Computed values

Calculations on HfGeN2O in I4mm with r2SCAN yield an electron effective mass m* of 0.20 mₑ.
With PBEsol, we obtain for MgHgZn<sub>2</sub>Te<sub>4</sub> in P3m1, trigonal an electron effective mass m* of 0.06 mₑ.
With PBEsol, we obtain for Mg4STe3 in R3m an electron effective mass m* of 0.22 mₑ.
With r2SCAN, we obtain for InSbO<sub>3</sub> in R3m, rhombohedral an electron effective mass m* of 0.47 mₑ.
Calculations on Zn₃SSeTe in Imm2 with PBEsol yield an electron effective mass m* of 0.11 mₑ.
With HSE06+D3(BJ), we obtain for Sb₂OSSe in C2/m an electron effective mass m* of 0.22 mₑ.
With PBEsol, we obtain for InScGe<sub>2</sub>O<sub>7</sub> in C2, monoclinic an electron effective mass m* of 0.37 mₑ.
With mBJ, we obtain for Na<sub>2</sub>ThSb<sub>2</sub> in P-3m1, trigonal an electron effective mass m* of 0.82 mₑ.
Calculations on Ag<sub>2</sub>B<sub>2</sub>STe<sub>2</sub>Se in C2, monoclinic with revTPSS yield an electron effective mass m* of 0.22 mₑ.
With r2SCAN, we obtain for LiAl3As2Se2 in P-4m2 an electron effective mass m* of 0.36 mₑ.
With rMS-RPBEl, we obtain for GaAl2BN4 in I-42m an electron effective mass m* of 0.40 mₑ.
Calculations on RbCsK<sub>3</sub>F<sub>5</sub> in Cm, monoclinic with PBEsol yield an electron effective mass m* of 0.48 mₑ.
With r2SCAN, we obtain for CsRbPb2F6 in Pm (remark: doubtful) an electron effective mass m* of 1.08 mₑ.
With r2SCAN, we obtain for Sr2CaPbS4 in P2/m an electron effective mass m* of 0.48 mₑ.
With r2SCAN, we obtain for MgSnCl<sub>6</sub> in R-3, rhombohedral an electron effective mass m* of 0.78 mₑ.
With r2SCAN, we obtain for ScSb2SeS3Br in Cm (remark: doubtful) an electron effective mass m* of 0.42 mₑ.
Calculations on Ba2MgSe2Cl2 in I4/mmm with r2SCAN+rVV10+SOC yield an electron effective mass m* of 0.50 mₑ.
With rVV10, we obtain for CuCdI3 in C2/m an electron effective mass m* of 0.20 mₑ.
Calculations on KNaAg<sub>2</sub>C<sub>4</sub>N<sub>4</sub> in P2/m, monoclinic with PBEsol (remark: doubtful) yield an electron effective mass m* of 0.69 mₑ.
With r2SCAN+D3(BJ)-ATM, we obtain for rubidium lithium indium chloride (RbLi₂InCl₆) in R-3 an electron effective mass m* of 0.88 mₑ.
With HSE06, we obtain for KNaCa<sub>2</sub>Cl<sub>2</sub>Br<sub>4</sub> in Amm2, orthorhombic an electron effective mass m* of 0.37 mₑ.
With PBEsol, we obtain for Cs<sub>4</sub>K<sub>2</sub>Rb<sub>2</sub>Se<sub>3</sub>S in Fmm2, orthorhombic an electron effective mass m* of 0.33 mₑ.
Calculations on Zn3PBrI2 in Pm with r2SCAN+SOC yield an electron effective mass m* of 0.23 mₑ.
Calculations on CsLiTe in P4/nmm, tetragonal with rSCAN yield an electron effective mass m* of 0.70 mₑ.